DFT results

When Rb4Br3F [Pm-3m, #221] is calculated with PBEsol (remark: doubtful: the cell and its end members may not have kept one structure), the mixing enthalpy with respect to Fm-3m RbF and Fm-3m RbBr is 91.52 meV per atom.